DFT results

DFT-PBEsol gives Sr$_4$Ni$_3$P in Pmm2, orthorhombic a min. optical phonon freq. at Γ (imag. as negative) of 46.08 1/cm. DFT-PBEsol gives Sc3Au2Ag in P4/mmm a min. optical phonon freq. at Γ (imag. as negative) of 54.41 1/cm. DFT-PBEsol gives NiCu$_2$Sn$_4$ in C2/m, monoclinic a min. optical phonon freq. at Γ (imag. as negative) of 73.57 1/cm. MACE-MPA-0 (machine-learned potential) gives Pt$_3$Co$_4$Ni in Pm, monoclinic a min. optical phonon freq. at Γ (imag. as negative) of 78.66 1/cm. MACE-MPA-0 (machine-learned potential) gives UAs$_2$O$_6$ in P$\bar{3}$m1, trigonal a min. optical phonon freq. at Γ (imag. as negative) of -164.7 1/cm. MACE-MPA-0 (machine-learned potential) gives Ga$_3$BN$_2$As$_2$ in Pm, monoclinic a min. optical phonon freq. at Γ (imag. as negative) of 81.43 1/cm. PET-OMAD-S (machine-learned potential) gives Ga$_8$In$_4$AsPSb$_{10}$ in Cm, monoclinic a min. optical phonon freq. at Γ (imag. as negative) of 22.45 1/cm. DFT-PBEsol predicts that Hf$_4$NbMoN$_6$ in Amm2, orthorhombic has a min. optical phonon freq. at Γ (imag. as negative) of 132.4 1/cm. rVV10 predicts that C$_{34}$H$_{26}$ in P$\bar{1}$, triclinic has a min. optical phonon freq. at Γ (imag. as negative) of 54.59 1/cm. PET-OMat-S (machine-learned potential) gives Cd$_5$Mg$_3$S$_7$Te in Cm, monoclinic a min. optical phonon freq. at Γ (imag. as negative) of 37.60 1/cm. SOGGA gives FeIr$_2$Zn in P4/mmm, tetragonal (remark: not the ground state) a min. optical phonon freq. at Γ (imag. as negative) of 99.37 1/cm. DFT-r2SCAN gives Li$_2$RhGa in F$\bar{4}$3m, cubic a min. optical phonon freq. at Γ (imag. as negative) of 174.6 1/cm. DFT-r2SCAN predicts that NpN in P6$_3$mc, hexagonal (remark: doubtful) has a min. optical phonon freq. at Γ (imag. as negative) of 52.84 1/cm. MACE-MPA-0 (machine-learned potential) gives Li$_5$RuO$_4$ in C2/m, monoclinic a min. optical phonon freq. at Γ (imag. as negative) of 127.7 1/cm. DFT-PBEsol gives Rb$_2$AgCl in Cmcm, orthorhombic a min. optical phonon freq. at Γ (imag. as negative) of 23.94 1/cm. EAM (force field) gives TaMo$_6$ in Fmmm, orthorhombic a min. optical phonon freq. at Γ (imag. as negative) of 60.53 1/cm.